{"compound": "rutile TiO2 with 3 Sc for Ti and 1 interstitial Sc in 16 formula units", "system": "lowest arrangement found, stress-free, space group P1", "method": "r2SCAN+rVV10", "remark": "not checked against measurements; the rutile cell can't hold a distortion that may lower it", "CN_eff(Sc)": 5.9, "largest oxygen shift from the ideal position [Å]": 0.29}
{"compound": "(Sc + Cl)-doped rutile TiO2 (8-f.u. cell, 1 Ti replaced with Sc, 1 O replaced with Cl)", "system": "minimum-energy configuration among those examined, no residual stress, sp. gr. Cm", "method": "r2SCAN+rVV10", "remark": "not checked against measurements", "CN_eff(Sc)": 6, "largest scandium shift from the ideal position [Å]": 0.03, "largest oxygen shift from the ideal position [Å]": 0.20, "largest chlorine shift from the ideal position [Å]": 0.09}
{"compound": "polar orthorhombic (Pca21) Hf0.5Zr0.5O2 with Sc on 6.25% of the cation sites and compensating vacancies on 1.56% of the O sites", "system": "(111) film at +3% biaxial strain, one quasi-random Hf15Zr15Sc2O63 cell", "method": "r2SCAN+rVV10", "CN_eff(Sc)": 5.9, "average length of bonds to Sc [Å]": 2.138, "CN_eff(Hf)": 6.5, "average length of bonds to Hf [Å]": 2.140, "CN_eff(Zr)": 6.4, "average length of bonds to Zr [Å]": 2.148}
{"compound": "zinc blende Al0.67Sc0.33N with Ge on 18.8% of the cation sites and compensating vacancies on 6.25% of the cation sites", "system": "stress-free, one quasi-random Al20Sc16Ge9N48 cell", "method": "r2SCAN+rVV10", "CN_eff(Sc)": 3.9, "average length of bonds to Sc [Å]": 2.076, "CN_eff(Al)": 3.9, "average length of bonds to Al [Å]": 1.899, "CN_eff(Ge)": 3.9, "average length of bonds to Ge [Å]": 1.879}
{"compound": "tetragonal (P42/nmc) HfO2 with Sc on 12.5% of the cation sites and compensating vacancies on 3.12% of the O sites", "system": "clamped to the polar phase's (111) plane at +2% biaxial strain, in its own lowest orientation, one quasi-random Hf28Sc4O62 cell", "method": "r2SCAN+rVV10", "remark": "the tetragonal cell is distorted, and is tetragonal only on average", "CN_eff(Sc)": 5.9, "average length of bonds to Sc [Å]": 2.139, "CN_eff(Hf)": 6.6, "average length of bonds to Hf [Å]": 2.132, "CN_eff(O)": 3.4, "average length of bonds to O [Å]": 2.136}
{"compound": "scandium- and fluorine-doped tetragonal ZrO2 (space group P42/nmc) with Sc on 6.25% of the cation sites and F on 3.12% of the anion sites", "system": "cell and ions relaxed to zero stress, single Zr30Sc2O62F2 SQS cell", "method": "r2SCAN+rVV10", "CN_eff(Sc)": 6.1, "average length of bonds to Sc [Å]": 2.120, "CN_eff(Zr)": 6.7, "average length of bonds to Zr [Å]": 2.154, "CN_eff(O)": 3.3, "average length of bonds to O [Å]": 2.151}
{"compound": "tetragonal P42/nmc ZrO2 with Sc and Ta substituting 6.25% and 6.25% of the cations, respectively", "system": "cell and ions relaxed to zero stress, single Zr28Sc2Ta2O64 SQS cell", "method": "r2SCAN+rVV10", "CN_eff(Sc)": 6.3, "average length of bonds to Sc [Å]": 2.158, "CN_eff(Zr)": 6.6, "average length of bonds to Zr [Å]": 2.150, "CN_eff(Ta)": 5.4, "average length of bonds to Ta [Å]": 1.994}
{"compound": "scandium- and fluorine-doped tetragonal HfO2 (space group P42/nmc) with Sc on 3.12% of the cation sites and F on 1.56% of the anion sites", "system": "cell and ions relaxed to zero stress, single Hf31ScO63F SQS cell", "method": "r2SCAN+rVV10", "CN_eff(Sc)": 6.1, "average length of bonds to Sc [Å]": 2.118, "CN_eff(Hf)": 6.6, "average length of bonds to Hf [Å]": 2.138, "CN_eff(O)": 3.3, "average length of bonds to O [Å]": 2.137}
{"compound": "Sc-P co-doped m-Hf0.5Zr0.5O2 (P21/c), 3.12 cat% Sc and 3.12 cat% P", "system": "cell and ions relaxed to zero stress, single Hf15Zr15ScPO64 SQS cell", "method": "r2SCAN+rVV10", "CN_eff(Sc)": 6.4, "average length of bonds to Sc [Å]": 2.144, "CN_eff(Hf)": 6.6, "average length of bonds to Hf [Å]": 2.122, "CN_eff(Zr)": 6.6, "average length of bonds to Zr [Å]": 2.133}
{"compound": "Sc-doped AlN in the planar-constrained layered hexagonal phase (33.3% overall cation substitution, dopants only in every other (0001) plane)", "system": "Al32Sc16N48 supercell, cell shape and volume relaxed to zero stress", "method": "r2SCAN+rVV10", "CN_eff(Sc)": 4.9, "average length of bonds to Sc [Å]": 2.074, "CN_eff(Al)": 4.7, "average length of bonds to Al [Å]": 2.004, "CN_eff(N)": 4.7, "average length of bonds to N [Å]": 2.024}
{"compound": "Sc-Ta co-doped m-HfO2 (P21/c), 3.12 cat% Sc and 3.12 cat% Ta", "system": "cell and ions relaxed to zero stress, single Hf30ScTaO64 SQS cell", "method": "r2SCAN+rVV10", "CN_eff(Sc)": 6.6, "average length of bonds to Sc [Å]": 2.149, "CN_eff(Hf)": 6.7, "average length of bonds to Hf [Å]": 2.125, "CN_eff(Ta)": 6.6, "average length of bonds to Ta [Å]": 2.042}
{"compound": "polar o-HfO2 co-doped with cation-site Sc (6.25%) and anion-site F (3.12%)", "system": "cell and ions relaxed to zero stress, single Hf30Sc2O62F2 SQS cell", "method": "r2SCAN+rVV10", "CN_eff(Sc)": 6.9, "average length of bonds to Sc [Å]": 2.147, "CN_eff(Hf)": 6.8, "average length of bonds to Hf [Å]": 2.130, "CN_eff(O)": 3.4, "average length of bonds to O [Å]": 2.128}
{"compound": "Pca2₁ Hf0.5Zr0.5O2 with 12.5% Sc on cation sites, compensated by vacancies on 3.12% of O sites", "system": "(111) film, εxx = εyy = 0%, single SQS cell (Hf14Zr14Sc4O62)", "method": "r2SCAN+rVV10", "CN_eff(Sc)": 6.2, "average length of bonds to Sc [Å]": 2.137, "CN_eff(Hf)": 6.6, "average length of bonds to Hf [Å]": 2.127, "CN_eff(Zr)": 6.5, "average length of bonds to Zr [Å]": 2.139}
{"compound": "Sc-doped rutile TiO2 with 2 Sc replacing Ti and 1 O vacancy per 16 formula units", "system": "lowest-energy configuration found, zero stress, space group P1", "method": "r2SCAN+rVV10", "remark": "not checked against measurements; the rutile cell can't hold a distortion that may lower it", "CN_eff(Sc)": 6, "largest scandium shift from the ideal position [Å]": 0.15, "largest oxygen shift from the ideal position [Å]": 0.22}
{"compound": "non-polar Pbcn phase of Hf0.5Zr0.5O2 with 3.12% of the cations replaced by Sc and 3.12% by Ta", "system": "cell and ions relaxed to zero stress, single Hf15Zr15ScTaO64 SQS cell", "method": "r2SCAN+rVV10", "CN_eff(Sc)": 5.9, "average length of bonds to Sc [Å]": 2.108, "CN_eff(Hf)": 5.8, "average length of bonds to Hf [Å]": 2.080, "CN_eff(Zr)": 5.8, "average length of bonds to Zr [Å]": 2.095}
{"compound": "monoclinic (P21/c) ZrO2 with Sc on 6.25% of the cation sites and compensating vacancies on 1.56% of the O sites", "system": "clamped to the polar phase's (001) plane at 0% biaxial strain, in its own lowest orientation, one quasi-random Zr30Sc2O63 cell", "method": "r2SCAN+rVV10", "CN_eff(Sc)": 6.2, "average length of bonds to Sc [Å]": 2.128, "CN_eff(Zr)": 6.6, "average length of bonds to Zr [Å]": 2.137, "CN_eff(O)": 3.4, "average length of bonds to O [Å]": 2.137}
{"compound": "Pca2₁ ZrO2 with Sc on 3.12% and Nb on 3.12% of the cation sites", "system": "cell and ions relaxed to zero stress, single Zr30ScNbO64 SQS cell", "method": "r2SCAN+rVV10", "CN_eff(Sc)": 6.7, "average length of bonds to Sc [Å]": 2.164, "CN_eff(Zr)": 6.7, "average length of bonds to Zr [Å]": 2.145, "CN_eff(Nb)": 6.4, "average length of bonds to Nb [Å]": 2.043}
{"compound": "Pca2₁ HfO2 with 6.25% Sc on cation sites, compensated by vacancies on 1.56% of O sites", "system": "(001) film, εxx = εyy = -3%, single SQS cell (Hf30Sc2O63)", "method": "r2SCAN+rVV10", "CN_eff(Sc)": 6.2, "average length of bonds to Sc [Å]": 2.107, "CN_eff(Hf)": 6.7, "average length of bonds to Hf [Å]": 2.104, "CN_eff(O)": 3.4, "average length of bonds to O [Å]": 2.102}
{"compound": "nonpolar orthorhombic Pbcn HfO2 co-doped with 12.5% Sc on the cation sublattice and 6.25% F on the anion sublattice", "system": "cell and ions relaxed to zero stress, single Hf28Sc4O60F4 SQS cell", "method": "r2SCAN+rVV10", "CN_eff(Sc)": 5.9, "average length of bonds to Sc [Å]": 2.090, "CN_eff(Hf)": 5.8, "average length of bonds to Hf [Å]": 2.077, "CN_eff(O)": 2.9, "average length of bonds to O [Å]": 2.074}
{"compound": "gallium- and scandium-doped Pca2_1 Hf0.5Zr0.5O2 with the two dopants on 3.12% and 3.12% of the cation sites respectively and 1.56% of the O sites vacant for charge compensation", "system": "cell and ions relaxed to zero stress, single Hf15Zr15GaScO63 SQS cell", "method": "r2SCAN+rVV10", "CN_eff(Sc)": 6.5, "average length of bonds to Sc [Å]": 2.143, "CN_eff(O)": 3.4, "average length of bonds to O [Å]": 2.128}
{"compound": "zinc blende Al0.67Sc0.33N in which O replaces 12.5% of the anions and 4.17% of the cation sites are vacant for charge compensation", "system": "cell and ions relaxed to zero stress, single Al30Sc16N42O6 SQS cell", "method": "r2SCAN+rVV10", "CN_eff(Sc)": 4.1, "average length of bonds to Sc [Å]": 2.077, "CN_eff(Al)": 4.0, "average length of bonds to Al [Å]": 1.894, "CN_eff(N)": 3.7, "average length of bonds to N [Å]": 1.942}
{"compound": "Sc-doped rutile TiO2 with 2 Sc replacing Ti and 1 O vacancy per 8 formula units", "system": "lowest-energy config. found, fully strained (101) epi film on SnO2, SG P1", "method": "r2SCAN+rVV10", "remark": "not checked against measurements", "CN_eff(Sc)": 5.9, "largest scandium shift from the ideal position [Å]": 0.13, "largest oxygen shift from the ideal position [Å]": 0.17}
{"compound": "LaScO3 crystallized in a perovskite lattice", "system": "biaxially strained (110) film, ε = 0%, space group P-1", "method": "r2SCAN+rVV10", "remark": "not checked against measurements", "CN_eff(Sc)": 6, "largest scandium shift from the ideal position [Å]": 0.00, "largest oxygen shift from the ideal position [Å]": 0.58}
{"compound": "h-BN-like bulk GaN (layers kept flat) with 41.7 cat.% Sc filling consecutive basal planes one at a time", "system": "Ga28Sc20N48 supercell, cell shape and volume relaxed to zero stress", "method": "r2SCAN+rVV10", "CN_eff(Sc)": 4.6, "average length of bonds to Sc [Å]": 2.105, "CN_eff(Ga)": 4.7, "average length of bonds to Ga [Å]": 2.059, "CN_eff(N)": 4.7, "average length of bonds to N [Å]": 2.078}
{"compound": "layered hexagonal (held flat) GaN with Sc on 33.3% of the cation sites, with the dopants confined to every second basal plane", "system": "stress-free, Ga32Sc16N48 cell", "method": "r2SCAN+rVV10", "CN_eff(Sc)": 4.6, "average length of bonds to Sc [Å]": 2.095, "CN_eff(Ga)": 4.3, "average length of bonds to Ga [Å]": 2.032, "CN_eff(N)": 4.4, "average length of bonds to N [Å]": 2.051}
{"compound": "tetragonal (P42/nmc) ZrO2 with Sc on 3.12% of the cation sites and Ta on 3.12% of the cation sites", "system": "stress-free, one quasi-random Zr30ScTaO64 cell", "method": "r2SCAN+rVV10", "CN_eff(Sc)": 6.5, "average length of bonds to Sc [Å]": 2.169, "CN_eff(Zr)": 6.7, "average length of bonds to Zr [Å]": 2.154, "CN_eff(Ta)": 4.5, "average length of bonds to Ta [Å]": 1.948}
{"compound": "Sc-doped m-ZrO2 (P21/c), 6.25 cat% Sc, with 1.56% compensating O vacancies", "system": "cell and ions relaxed to zero stress, single Zr30Sc2O63 SQS cell", "method": "r2SCAN+rVV10", "CN_eff(Sc)": 6.2, "average length of bonds to Sc [Å]": 2.129, "CN_eff(Zr)": 6.6, "average length of bonds to Zr [Å]": 2.139, "CN_eff(O)": 3.4, "average length of bonds to O [Å]": 2.139}
{"compound": "tetragonal (P42/nmc) Hf0.5Zr0.5O2 with Sc on 12.5% of the cation sites and compensating vacancies on 3.12% of the O sites", "system": "stress-free, one quasi-random Hf14Zr14Sc4O62 cell", "method": "r2SCAN+rVV10", "CN_eff(Sc)": 6.3, "average length of bonds to Sc [Å]": 2.146, "CN_eff(Hf)": 6.9, "average length of bonds to Hf [Å]": 2.146, "CN_eff(Zr)": 6.8, "average length of bonds to Zr [Å]": 2.159}
{"compound": "Pca2_1 HfO2:Sc with 6.25% Sc on the cation sublattice and 1.56% compensating plus 3.12% uncompensated V_O on the O sublattice", "system": "cell and ions relaxed to zero stress, single Hf30Sc2O61 SQS cell", "method": "r2SCAN+rVV10", "CN_eff(Sc)": 6.2, "average length of bonds to Sc [Å]": 2.133, "CN_eff(Hf)": 6.5, "average length of bonds to Hf [Å]": 2.124, "CN_eff(O)": 3.4, "average length of bonds to O [Å]": 2.124}
{"compound": "antipolar Pbca HfO2 with a cation-site Sc fraction of 6.25% and O-site vacancy fractions of 1.56% compensating plus 1.56% uncompensated", "system": "cell and ions relaxed to zero stress, single Hf30Sc2O62 SQS cell", "method": "r2SCAN+rVV10", "CN_eff(Sc)": 5.9, "average length of bonds to Sc [Å]": 2.127, "CN_eff(Hf)": 6.7, "average length of bonds to Hf [Å]": 2.129, "CN_eff(O)": 3.4, "average length of bonds to O [Å]": 2.128}
{"compound": "Pca2₁ HfO2 with Sc on 6.25% and W on 3.12% of the cation sites", "system": "cell and ions relaxed to zero stress, single Hf29Sc2WO64 SQS cell", "method": "r2SCAN+rVV10", "CN_eff(Sc)": 6.5, "average length of bonds to Sc [Å]": 2.149, "CN_eff(Hf)": 6.7, "average length of bonds to Hf [Å]": 2.129, "CN_eff(W)": 6.3, "average length of bonds to W [Å]": 1.968}
{"compound": "Sc-V co-doped m-ZrO2 (P21/c), 9.38 cat% Sc and 9.38 cat% V", "system": "cell and ions relaxed to zero stress, single Zr26Sc3V3O64 SQS cell", "method": "r2SCAN+rVV10", "CN_eff(Sc)": 6.1, "average length of bonds to Sc [Å]": 2.127, "CN_eff(Zr)": 6.5, "average length of bonds to Zr [Å]": 2.128, "CN_eff(V)": 4.4, "average length of bonds to V [Å]": 1.817}